First-principles data

Compound  Symmetry  Method  Remark  Energy of mixing from Ca2Ga2O5 and Ca2Al2O5 in the Ima2 structure [meV/atom]
monoclinic Ca4Al3GaO10  No. 8  N12  doubtful: it includes the strain energy of another functional's geometry  -3.524